Within r2SCAN, Ce2N2Se (P-3m1) (-2% biaxial strain in the (0001) plane) (remark: without LO-TO splitting) is found to have an ω_max(Γ) of 450 cm^-1. BaZnOPo (P63mc) was studied in HSE06, where its theoretical E_gap equals 1.8 eV. AuCu4InSn2 (Pmm2) was studied in optB86b-vdW (remark: doubtful: it includes the strain energy of another functional's geometry), where its mixing enthalpy with respect to Pmm2 AuCu4Sn3 and Pmm2 AuCu4In3 equals 4.121 meV per atom. the hafnium tin oxide HfSn2O6 (P-31m) was studied in rev-vdW-DF2, where its V/N equals 12 Å³ per atom.